Simulation summary

Formula & Space group & Theory & Result \\
\hline
Co$_{4}$NiRh$_{2}$Pt$_{2}$ & C2/m, No. 12 & r2SCAN & states at the Fermi level per eV per atom of its element (Co 3d) 0.87; states at the Fermi level per eV per atom of its element (Ni 3d) 0.54; states at the Fermi level per eV per atom of its element (Rh 4d) 0.57; states at the Fermi level per eV per atom of its element (Pt 5d) 0.37 \\
MgAg$_{2}$In$_{2}$ & P-3m1, No. 164 & r2SCAN & states at the Fermi level per eV per atom of its element (Ag 4d) 0.031; states at the Fermi level per eV per atom of its element (In 5s) 0.041; states at the Fermi level per eV per atom of its element (In 5p) 0.30 \\
Y$_{4}$Rh$_{4}$Ga & C2/m, No. 12 & r2SCAN & states at the Fermi level per eV per atom of its element (Y 4d) 0.57; states at the Fermi level per eV per atom of its element (Rh 4d) 0.32; states at the Fermi level per eV per atom of its element (Ga 4s) 0.056; states at the Fermi level per eV per atom of its element (Ga 4p) 0.31 \\
Rh$_{2}$InSi & P4/mmm, No. 123 & r2SCAN & states at the Fermi level per eV per atom of its element (Rh 4d) 0.34; states at the Fermi level per eV per atom of its element (In 5s) 0.034; states at the Fermi level per eV per atom of its element (In 5p) 0.16; states at the Fermi level per eV per atom of its element (Si 3p) 0.15 \\
Mg$_{2}$CuSn & P2$_{1}$/m, No. 11 & r2SCAN & states at the Fermi level per eV per atom of its element (Cu 3d) 0.067; states at the Fermi level per eV per atom of its element (Sn 5s) 0.027; states at the Fermi level per eV per atom of its element (Sn 5p) 0.53 \\
Zr$_{5}$TiIn$_{3}$ & P6$_{3}$/mcm, No. 193 & r2SCAN & states at the Fermi level per eV per atom of its element (Zr 4d) 1.14; states at the Fermi level per eV per atom of its element (Ti 3d) 0.68; states at the Fermi level per eV per atom of its element (In 5s) 0.020; states at the Fermi level per eV per atom of its element (In 5p) 0.19 \\
Sc$_{12}$Co$_{6}$In & Im-3, No. 204 & r2SCAN & states at the Fermi level per eV per atom of its element (Sc 3d) 0.62; states at the Fermi level per eV per atom of its element (Co 3d) 0.51; states at the Fermi level per eV per atom of its element (In 5s) 0.004; states at the Fermi level per eV per atom of its element (In 5p) 0.34 \\
Ca3Ce2UAs6 & C2/m & r2SCAN+rVV10 & states at the Fermi level per eV per atom of its element (As 4p) 0.010 \\
Nb$_{6}$O & C2/m, No. 12 & r2SCAN & states at the Fermi level per eV per atom of its element (Nb 4d) 0.62; states at the Fermi level per eV per atom of its element (O 2p) 0.038 \\
Ba$_{3}$Pd$_{2}$Pt$_{7}$ & R-3m, No. 166 & r2SCAN & states at the Fermi level per eV per atom of its element (Ba 5d) 0.11; states at the Fermi level per eV per atom of its element (Pd 4d) 0.56; states at the Fermi level per eV per atom of its element (Pt 5d) 0.59 \\
Hg2TeS & I-42d & r2SCAN+rVV10 & states at the Fermi level per eV per atom of its element (Hg 5d) 0.001; states at the Fermi level per eV per atom of its element (Te 5s) 0.00; states at the Fermi level per eV per atom of its element (Te 5p) 0.009; states at the Fermi level per eV per atom of its element (S 3p) 0.006 \\
Sc$_{5}$Ir$_{4}$Cu & P4/mmm, No. 123 & r2SCAN & states at the Fermi level per eV per atom of its element (Sc 3d) 0.26; states at the Fermi level per eV per atom of its element (Ir 5d) 0.13; states at the Fermi level per eV per atom of its element (Cu 3d) 0.11 \\